Computed values

We ran r²SCAN on La3Sb2Te [P6_3/mmc, No. 194] and found that its mean atomic volume is 35.3 A^3/atom.
We ran r2SCAN+D3(BJ) on CdBi2S4 [R-3m, No. 166] and found that its harmonic average of the effective mass of holes over crystal directions is 1.434 m₀.
We ran r²SCAN on pseudobrookite MgTi2O5 (+1.6% biaxial strain in the (010) plane, other dimensions held) (remark: doubtful) and found that its m_e* is 1.87 m₀.
We ran r²SCAN on K2CdSnI6 [R3, No. 146] and found that its elastic tensor component C13 is 14.38 GPa, its elastic tensor component C33 is 20.91 GPa, its elastic tensor component C44 is 5.39 GPa, its Poisson's ratio (Voigt–Reuss–Hill average) is 0.375, its polycrystalline longitudinal elastic wave velocity v_l is 2.472 km s⁻¹ and its polycrystalline transverse sound velocity is 1.105 km s⁻¹.